At the DFT-r2SCAN level, Mn3Sn2Ge (P6/mmm) shows a Mn spin moment magnitude (with SOC) of 2.78 μ_B, a Ge spin moment magnitude (with SOC) of 0.27 μ_B and a total spin moment M_spin with spin–orbit coupling (SOC) of 7.57 μB per formula unit.
At the r2SCAN+U level, UNb3O10 (Fddd) shows a U spin moment magnitude (with SOC) of 0.72 μ_B and a total spin moment M_spin with spin–orbit coupling (SOC) of 0.94 μB per formula unit.
At the r2SCAN+rVV10 level, Na3Th2PaTe6 (C2/m) shows a Pa spin moment magnitude (with SOC) of 1.38 μ_B.
According to DFT-r2SCAN, SrPtRhO6 (P312) has a Pt spin moment magnitude (with SOC) of 0.26 μ_B, a Rh spin moment magnitude (with SOC) of 0.88 μ_B and an O spin moment magnitude (with SOC) of 0.20 μ_B.